Computed values

r2SCAN gives Y<sub>2</sub>Mg<sub>3</sub>Au<sub>2</sub> [No. 12] (remark: metallic, and in good metals electrons carry most of the heat) a bulk/shear modulus ratio of 2.18, a longitudinal acoustic velocity of 4.02 km/s, a transverse sound velocity of 2.15 km/s, an average acoustic velocity of 2.40 km/s, a T<sub>D</sub> of 252 K and an amorphous limit of the lattice thermal conductivity of 0.58 W m-1 K-1.

r2SCAN predicts that Hf4SnC2Te [P-6m2] (remark: metallic, and in good metals electrons carry most of the heat) has a bulk/shear modulus ratio of 1.49, a longitudinal acoustic velocity of 4.88 km/s, a transverse sound velocity of 2.91 km/s, an average acoustic velocity of 3.22 km/s, a T<sub>D</sub> of 369 K and an amorphous limit of the lattice thermal conductivity of 0.88 W m-1 K-1.

r2SCAN+rVV10 gives C<sub>28</sub>H<sub>28</sub>CuN<sub>14</sub> [No. 2] a bulk/shear modulus ratio of 2.48, a longitudinal acoustic velocity of 3.99 km/s, a transverse sound velocity of 2.05 km/s, an average acoustic velocity of 2.29 km/s, a T<sub>D</sub> of 324 K and an amorphous limit of the lattice thermal conductivity of 1.0 W m-1 K-1.

r2SCAN gives Sc<sub>5</sub>Ge<sub>2</sub>Bi<sub>2</sub> [No. 64] (remark: metallic, and in good metals electrons carry most of the heat) a bulk/shear modulus ratio of 1.64, a longitudinal acoustic velocity of 4.54 km/s, a transverse sound velocity of 2.63 km/s, an average acoustic velocity of 2.92 km/s, a T<sub>D</sub> of 307 K and an amorphous limit of the lattice thermal conductivity of 0.68 W m-1 K-1.

r2SCAN+rVV10 gives C18H18Cu3N18Na2O6 [P-1] a bulk/shear modulus ratio of 2.28, a longitudinal acoustic velocity of 3.41 km/s, a transverse sound velocity of 1.79 km/s, an average acoustic velocity of 2.01 km/s, a T<sub>D</sub> of 271 K and an amorphous limit of the lattice thermal conductivity of 0.80 W m-1 K-1.

r2SCAN gives BaAg<sub>2</sub>In [No. 194] (remark: metallic, and in good metals electrons carry most of the heat) a bulk/shear modulus ratio of 2.23, a longitudinal acoustic velocity of 3.08 km/s, a transverse sound velocity of 1.63 km/s, an average acoustic velocity of 1.82 km/s, a T<sub>D</sub> of 177 K and an amorphous limit of the lattice thermal conductivity of 0.37 W m-1 K-1.

r2SCAN+rVV10 predicts that magnesium tellurite molybdate [No. 18] has a bulk/shear modulus ratio of 1.84, a longitudinal acoustic velocity of 4.88 km/s, a transverse sound velocity of 2.74 km/s, an average acoustic velocity of 3.05 km/s, a T<sub>D</sub> of 387 K and an amorphous limit of the lattice thermal conductivity of 1.0 W m-1 K-1.

r2SCAN gives La<sub>4</sub>YSc<sub>3</sub>Se<sub>8</sub> [No. 166] (remark: metallic, and in good metals electrons carry most of the heat) a bulk/shear modulus ratio of 2.15, a longitudinal acoustic velocity of 4.62 km/s, a transverse sound velocity of 2.47 km/s, an average acoustic velocity of 2.76 km/s, a T<sub>D</sub> of 282 K and an amorphous limit of the lattice thermal conductivity of 0.63 W m-1 K-1.